First-principles data

With transition-state theory on ωB97M-V//r2SCAN+rVV10, we obtain for isopropanol adsorbed on SiOCH, modeled as methylated amorphous SiO2 with 2.8 Si-CH3 and 1.4 OH per nm² (1.45 nm² cell) (remark: not checked against measurements; one patch of a glass that a learned potential made; the slab may have a lower form) an Arrhenius activation energy for molecular desorption (250 °C) of 0.74 eV, a log10(k_des/s⁻¹) for molecular desorption at 150 °C of 8.1, a log10(k_des/s⁻¹) for molecular desorption at 250 °C of 9.9, a log10(k_des/s⁻¹) for molecular desorption at 350 °C of 11.0 and a log10(k_des/s⁻¹) for molecular desorption at 450 °C of 11.8.

With transition-state theory on HSE06-D3(BJ)//r2SCAN+rVV10, we obtain for (cyclopentadienyl)tris(dimethylamido)hafnium adsorbed on a full inhibitor layer of 2,2,6,6-tetramethyl-3,5-heptanedione (enol) (bound by Hthd + NH2* → C11H19O2* + NH3; 1.7 per nm²), less one molecule per cell, on NH2/NH-terminated amorphous Si3N4 (4.3 NH2/nm², 4.3 NH/nm²) (1.16 nm² cell) (remark: not checked against measurements; one patch of a glass that a learned potential made; the reference layer relaxed to a lower form; the slab has a lower form; with estimated vibrations) an Arrhenius activation energy for molecular desorption (250 °C) of 0.87 eV, a log10(k_des/s⁻¹) for molecular desorption at 150 °C of 8.7, a log10(k_des/s⁻¹) for molecular desorption at 250 °C of 10.7 and a log10(k_des/s⁻¹) for molecular desorption at 350 °C of 12.0.

Calculations on MoO2Cl2 adsorbed on a full inhibitor layer of ethanol (bound by EtOH → C2H5O* + ½ H2; 5.7 per nm²), less one molecule per cell, on bare Ru(0001) (1.57 nm² cell) with transition-state theory on optB88-vdW//r2SCAN+rVV10 (remark: not checked against measurements; it binds more strongly between the inhibitors; the adsorbed precursor is ionized, so this holds only at about one per cell; with estimated vibrations) yield an Arrhenius activation energy for molecular desorption (400 °C) of 0.61 eV, a log10(k_des/s⁻¹) for molecular desorption at 250 °C of 10.5, a log10(k_des/s⁻¹) for molecular desorption at 400 °C of 11.8 and a log10(k_des/s⁻¹) for molecular desorption at 550 °C of 12.7.

With transition-state theory on r2SCAN+rVV10, we obtain for tricarbonyl(trimethylenemethane)ruthenium adsorbed on a full inhibitor layer of butanethiol (bound by BuSH → C4H9* + S* + ½ H2; 2.7 per nm²), less one molecule per cell, on pristine W(110) (1.48 nm² cell) (remark: not checked against measurements; the inhibitors move aside, over an unknown barrier; with estimated vibrations) an Arrhenius activation energy for molecular desorption (250 °C) of 4.19 eV, a base-10 logarithm of the Arrhenius A factor for non-dissociative desorption in s⁻¹ at 250 °C of 20.2, a log10(k_des/s⁻¹) for molecular desorption at 150 °C of -29.7, a log10(k_des/s⁻¹) for molecular desorption at 250 °C of -20.2 and a log10(k_des/s⁻¹) for molecular desorption at 350 °C of -13.7.